{"formula": "CdHgSTe", "sg": "R3m, #160", "case": "external pressure of 1.5 GPa", "xc": "GGA-PBEsol", "cell volume per atom [Å³ per atom]": 29}